Simulation summary

formula, system, theory, remark, result
interstitial fluorine in amorphous indium gallium zinc oxide (In:Ga:Zn = 4:1:1), "site of a twofold-coordinated fluoride anion at charge -1, F–Ga and F–In distances of 1.88 and 2.32 Å respectively, Fermi energy at the conduction band edge, with respect to ½F2", HSE06 (relaxed in HSE06), a learned potential made the glass; not checked against measurements; one site in one model, formation energy in charge state -1 -2.62 eV
gas-phase elimination of an atomic chlorine anion from TiCl(OH)2⁻ to leave Ti(OH)2, -, ωB97M-V//ωB97X-D3(BJ), not checked against measurements; a ground state's spin is unsure, ΔE of dissociation at 0 K 1.93 eV
gas-phase reaction Ir(iPr-amd)(cod) → Ir(iPr-amd) + cod, "cod: 1,5-cyclooctadiene, iPr-amd: N,N'-diisopropylacetamidinato", r2SCAN-D4//PBE0-D3(BJ), not checked against measurements, enthalpy of bond dissociation at 298 K 482.6 kJ/mol
Si-I, "gallium–vacancy pair (Ga_Si–V_Si), charge -1, spin 1, about C3v symmetry, nucleus: Si with 4 Si at 2.35 to 2.37 Å, 2.37 Å from the atom with the most spin, mean of 6 alike", DD-PBE0 on HSE06 geometries, the isotropic part lacks core polarization, ²⁹Si isotropic hf coupling (Axx + Ayy + Azz)/3 -8.17 MHz; silicon-29 dipolar hyperfine coupling constant (A∥ − A_iso)/2 -2.20 MHz
(2×2) phase of fcc-site O on Ir(111) at 1/4 ML coverage, "C atom (in CH3; bonded to 3 H, and to O of the surface) of reacted AlHMe2 (split into CH3Al (on Ir and O), H (on Ir) and CH3 (on O)), at a coverage of 0.98/nm²", r2SCAN ΔSCF on r2SCAN+rVV10 geometries, not checked against measurements; other products may be lower, "core-level C 1s binding-energy shift (relative to C bonded to 3 H and Al in gaseous AlHMe2, after adding the adsorbate-free surface's work function) 1.61 eV; initial-state part of the C 1s shift (relative to C bonded to 3 H and Al in gaseous AlHMe2, after adding the adsorbate-free surface's work function) 3.39 eV; final-state (screening) part of the C 1s shift (relative to C bonded to 3 H and Al in gaseous AlHMe2, after adding the adsorbate-free surface's work function) -1.78 eV"
perovskite SrTiO3 with 1 Ti replaced by Sc and 1 O by F in a supercell of 4 formula units, "stress-free P1 structure, lowest-energy arrangement identified", r2SCAN+rVV10, not checked against measurements, average Sr–ligand bond length 2.721 Å; minimum Sr bond distance d_min 2.541 Å; effective number of neighbours coordinating strontium 10.6; maximum Sr displacement from the ideal position 0.13 Å; average Ti–ligand bond length 1.944 Å; minimum Ti bond distance d_min 1.814 Å
amorphous SiO2 containing one OH for every six silicon atoms (simulated as Si36O75H6), "one N2 molecule, at the migration bottleneck of one model cell, inside a ring containing 7 Si and 7 O, centre 2.06 Å from the nearest atom of the guest-free glass, minimum guest–host distance 2.26 Å (N–H)", r2SCAN+rVV10, not checked against measurements; the glass is a bond-switching model, "bottleneck energy of the easiest permeation path through the glass, relative to the permeant in vacuum 1.42 eV; diffusion barrier (highest point on the lowest-barrier path through the glass, relative to the lowest-energy site) 1.72 eV; ΔE_ZPE for the barrier to permeation 0.06 eV"
a free-standing (100) film of 6 cation layers cut from monoclinic (P21/c) ZrO2, with 1 × (O added as a peroxide) on each face per 28 Å² cell, LDA on r2SCAN+rVV10 geometries, not checked against measurements, "surface energy (mean of both faces, relative to the crystal and free O2 at 0 K) 1.80 J m-2; E_rel w.r.t. monoclinic P21/c bulk and O2(g) at 0 K 518.4 meV per cation; peroxide formation energy per added O, referenced to the clean slab and O2 (negative = exothermic) -0.032 eV; magnitude of the vacuum potential step across the slab 0.00 eV"